## N substituting for O near the a-Al2O3/a-InGa3Zn2O8 interface, 6.3 Å from interface 1 in a-InGa3Zn2O8, coordinated by 1 Ga, 2 In and 1 Zn
HISS results
remark: one site in one model; the glass itself may hold the carrier; includes a wider rearrangement of the stack; not converged with the cell's size; an unsure charge correction; the same calculation in HSE06 missed its lab check
+3/-1 trap level above the valence band edge of amorphous InGa3Zn2O8: 2.96 eV

## C_O + H near the interface of amorphous HfO2 on amorphous InGa3Zn2O8, 1.9 Å deep in a-InGa3Zn2O8, measured from interface 1
HSE06 results
remark: one site in one model; one charge is only metastable; the passivant doesn't stay bonded at the defect; includes a wider rearrangement of the stack; a lower state of another sort isn't counted; its depth differs with its charge; this method missed its lab check
+3/+2 trap level above the valence band edge of amorphous InGa3Zn2O8: 4.48 eV